DFT results

DFT-r2SCAN run on Mg2Y3Sc (P4/mmm, No. 123), (101) facet, film 10.4 angstroms in thickness finished: surface energy = 1.08 J/m2
DFT-HSE06 run on Ti3VC2P2 (P3m1, No. 156), (11-20) facet, film 4.7 angstroms in thickness (remark: doubtful: it includes the strain energy of another functional's geometry) finished: surface energy = 2.55 J/m2
MACE-MPA-0 (machine-learned potential) run on W2CoNi (C2/m), (010) surface, 5.5 Å film finished: surface energy = 2.54 J/m2
rev-vdW-DF2 run on V3W3N4 (P4mm), (110) surface, 6.1 Å film (remark: doubtful: it includes the strain energy of another functional's geometry) finished: surface energy = 2.09 J/m2